Simulation summary

Q: What does r2SCAN+rVV10 give for 60In2O3–20.8ZnO–19.2GeO2 glass (mol%) (remark: a learned potential made the glass; this method failed its lab check; its conductivities tend to be low)?
A: The Allen–Feldman κ at 600 K is 0.832 W/m·K.

Q: What does r2SCAN+rVV10 give for amorphous Ge14Sb5Te81 (remark: a learned potential made the glass; this method failed its lab check; its conductivities tend to be low)?
A: The Allen–Feldman κ at 100 K is 0.126 W/m·K, the Allen–Feldman κ at 150 K is 0.130 W/m·K, the Allen–Feldman κ at 200 K is 0.132 W/m·K, the Allen–Feldman κ at 250 K is 0.132 W/m·K, the Allen–Feldman κ at 400 K is 0.133 W/m·K and the Allen–Feldman κ at 500 K is 0.133 W/m·K.

Task: estimate the r2SCAN+rVV10 result for 49TiO2–18.7Nb2O5–21.9SiO2–10.3Al2O3 glass (mol%) (remark: a learned potential made the glass; this method failed its lab check; its conductivities tend to be low).
Answer: Allen–Feldman κ at 100 K 0.454 W/m·K, Allen–Feldman κ at 150 K 0.644 W/m·K, Allen–Feldman κ at 200 K 0.780 W/m·K, Allen–Feldman κ at 250 K 0.879 W/m·K, Allen–Feldman κ at 400 K 1.05 W/m·K and Allen–Feldman κ at 500 K 1.11 W/m·K

Q: What does r2SCAN+rVV10 give for Si50Te50 glass (remark: a learned potential made the glass; this method failed its lab check; its conductivities tend to be low)?
A: The Allen–Feldman κ at 100 K is 0.123 W/m·K, the Allen–Feldman κ at 150 K is 0.134 W/m·K, the Allen–Feldman κ at 200 K is 0.140 W/m·K, the Allen–Feldman κ at 250 K is 0.143 W/m·K, the Allen–Feldman κ at 400 K is 0.147 W/m·K and the Allen–Feldman κ at 500 K is 0.149 W/m·K.

Task: estimate the r2SCAN+rVV10 result for amorphous Zr57Mg29La14 oxide (remark: a learned potential made the glass; this method failed its lab check; its conductivities tend to be low).
Answer: Allen–Feldman κ at 100 K 0.450 W/m·K, Allen–Feldman κ at 150 K 0.652 W/m·K, Allen–Feldman κ at 200 K 0.795 W/m·K, Allen–Feldman κ at 250 K 0.893 W/m·K, Allen–Feldman κ at 400 K 1.04 W/m·K and Allen–Feldman κ at 500 K 1.08 W/m·K

Q: What does r2SCAN+rVV10 give for Si0.64Ca0.36O1.017N0.415 glass (remark: a learned potential made the glass; this method failed its lab check; its conductivities tend to be low)?
A: The Allen–Feldman κ at 600 K is 1.04 W/m·K.

Task: estimate the r2SCAN+rVV10 result for Si90H10 glass (density 2.313 g/cm³) (remark: a learned potential made the glass; this method failed its lab check; its conductivities tend to be low).
Answer: Allen–Feldman κ at 100 K 0.426 W/m·K, Allen–Feldman κ at 150 K 0.554 W/m·K, Allen–Feldman κ at 200 K 0.628 W/m·K, Allen–Feldman κ at 250 K 0.673 W/m·K, Allen–Feldman κ at 400 K 0.731 W/m·K and Allen–Feldman κ at 500 K 0.747 W/m·K

Q: What does r2SCAN+rVV10 give for 75SiO2–18.8P2O5–6.3Al2O3 glass (mol%) (remark: a learned potential made the glass; this method failed its lab check; its conductivities tend to be low)?
A: The Allen–Feldman κ at 600 K is 1.03 W/m·K.